First-principles data

Task: estimate the DFT-r2SCAN result for CaGaO(BO₃) (space group Ccc2).
Answer: Vzz(Ca) -2.89 ×10²¹ V/m², ηQ(Ca) 0.85, abs(CQ) for Ca 2.86 MHz, highest nuclear quadrupole resonance frequency of calcium 0.564 MHz, Vzz(Ga) -3.76 ×10²¹ V/m² and ηQ(Ga) 0.95

Q: What does r2SCAN+rVV10 give for Rb2KAlAs2 (space group Ibam)?
A: The Vzz(Rb) is -5.78 ×10²¹ V/m², the ηQ(Rb) is 0.77, the abs(CQ) for Rb is 18.6 MHz, the highest nuclear quadrupole resonance frequency of rubidium is 10.2 MHz, the Vzz(K) is -4.04 ×10²¹ V/m² and the ηQ(K) is 0.31.

Q: What does DFT-r2SCAN give for AgCuOS (space group P2₁/m)?
A: The Vzz(Ag) is 3.39 ×10²¹ V/m², the ηQ(Ag) is 0.32, the Vzz(Cu) is 7.56 ×10²¹ V/m², the ηQ(Cu) is 0.98, the abs(CQ) for Cu is 40.2 MHz and the highest nuclear quadrupole resonance frequency of copper is 23.1 MHz.

Q: What does DFT-r2SCAN give for Ra₂AmF₈ (space group C2/m)?
A: The Vzz(Ra) is -21.9 ×10²¹ V/m² and the ηQ(Ra) is 0.89.

Q: What does r2SCAN+rVV10 give for MgInTe₂ (space group R3̄m)?
A: The Vzz(Mg) is 0.00 ×10²¹ V/m², the Vzz(In) is -0.20 ×10²¹ V/m², the ηQ(In) is 0.00, the abs(CQ) for In is 3.70 MHz, the highest nuclear quadrupole resonance frequency of indium is 0.617 MHz and the Vzz(Te) is 6.33 ×10²¹ V/m².

Q: What does DFT-r2SCAN give for Fe2GaSi (space group P4/mmm)?
A: The Vzz(Si) is -0.59 ×10²¹ V/m² and the ηQ(Si) is 0.00.

Q: What does DFT-r2SCAN give for Rb₃Er(PO₄)₂ (space group P3̄m1)?
A: The Vzz(P) is -2.45 ×10²¹ V/m² and the ηQ(P) is 0.00.

Q: What does DFT-r2SCAN give for Rb₂Mo(O₂)₄ (space group P2₁/c)?
A: The Vzz(Mo) is -9.14 ×10²¹ V/m², the ηQ(Mo) is 0.12, the abs(CQ) for Mo is 4.86 MHz and the highest nuclear quadrupole resonance frequency of molybdenum is 1.45 MHz.

Q: What does DFT-r2SCAN give for Hf₂TiInB (space group P4/mmm)?
A: The Vzz(B) is -0.15 ×10²¹ V/m², the ηQ(B) is 0.00, the abs(CQ) for B is 0.143 MHz and the highest nuclear quadrupole resonance frequency of boron is 0.071 MHz.

Q: What does DFT-r2SCAN give for MgHf₂Cu₆ (space group P6/mmm)?
A: The Vzz(Mg) is -0.51 ×10²¹ V/m², the ηQ(Mg) is 0.00, the abs(CQ) for Mg is 2.46 MHz, the highest nuclear quadrupole resonance frequency of magnesium is 0.737 MHz, the Vzz(Hf) is 3.63 ×10²¹ V/m² and the ηQ(Hf) is 0.00.

Q: What does DFT-r2SCAN give for Ti2Rh5GaB2 (space group P4/mbm)?
A: The Vzz(Ti) is 3.31 ×10²¹ V/m², the ηQ(Ti) is 0.62, the abs(CQ) for Ti is 19.8 MHz, the highest nuclear quadrupole resonance frequency of titanium is 4.07 MHz, the Vzz(Ga) is 3.71 ×10²¹ V/m² and the ηQ(Ga) is 0.02.

Q: What does r2SCAN+rVV10 give for RbBaPS₄ (space group Pnma)?
A: The Vzz(Rb) is -3.35 ×10²¹ V/m², the ηQ(Rb) is 0.67, the abs(CQ) for Rb is 10.8 MHz, the highest nuclear quadrupole resonance frequency of rubidium is 5.79 MHz, the Vzz(Ba) is -6.23 ×10²¹ V/m² and the ηQ(Ba) is 0.44.